First-principles data

crystal; symmetry; case; functional; remark; result
cubic niobium; Im-3m; freestanding 0.67 nm (111) film, 7 ML, T = 300 K, I ∥ [10-1]; RPBE on rescaled r2SCAN geometries; "not checked against measurements; functionals differ widely on its moments"; "ballistic Landauer conductance per unit width at μ − E_F = -0.2 eV 6.82 G₀/nm; ballistic Landauer conductance per unit width at μ − E_F = -0.1 eV 5.52 G₀/nm; ballistic Landauer conductance per unit width at μ − E_F = +0.1 eV 6.05 G₀/nm; ballistic Landauer conductance per unit width at μ − E_F = +0.2 eV 6.43 G₀/nm"
cubic molybdenum; Im-3m; freestanding 1.42 nm (100) film, 9 ML, T = 300 K, I ∥ [001]; RPBE on rescaled r2SCAN geometries; not checked against measurements; "conductance per unit width in the ballistic limit 17.7 G₀/nm; ballistic conductance normalised to cross-sectional area 0.959 ×10¹⁵ S/m²; ballistic conductance per unit area normalised by its bulk value 0.769; conductivity ratio σ/σ_bulk assuming equal, constant relaxation times 0.427"
cubic nickel disilicide; Fm-3m; freestanding 1.71 nm (110) film, 9 ML, T = 300 K, I ∥ [001]; DFT-r2SCAN; not checked against measurements; "ballistic Landauer conductance per unit width at μ − E_F = -0.2 eV 9.36 G₀/nm; ballistic Landauer conductance per unit width at μ − E_F = -0.1 eV 10.3 G₀/nm; ballistic Landauer conductance per unit width at μ − E_F = +0.1 eV 12.3 G₀/nm; ballistic Landauer conductance per unit width at μ − E_F = +0.2 eV 12.8 G₀/nm"
orthorhombic nickel monosilicide; Pnma; freestanding 1.11 nm (001) film, 16-atomic-layer slab, both surfaces Si-terminated, unrelaxed spacing of 0.59 Å to the subsurface Ni layer, T = 300 K, transport along [010]; RPBE on rescaled r2SCAN geometries; not checked against measurements; "conductance per unit width in the ballistic limit 7.65 G₀/nm; ballistic conductance normalised to cross-sectional area 0.524 ×10¹⁵ S/m²; ballistic conductance per unit area normalised by its bulk value 0.930; conductivity ratio σ/σ_bulk assuming equal, constant relaxation times 0.687"